DFT results

isotropic Eliashberg theory in r2SCAN gives TiNbC2 (R-3m) (spin-orbit: if heavy) a superconducting critical temperature Tc (isotropic Migdal–Eliashberg, r2SCAN, with any spin–orbit coupling correction) of 5.0 K.